formula & space group & method & density ρ [g/cm3] & formation energy ΔEcp relative to the most competing phases [meV atom⁻¹] & cohesive energy [eV per atom] & D(EF) [per eV per atom] \\
\hline
LuPt & Pnma & r2SCAN & 14.85 & -84 & 6.39 & 0.52 \\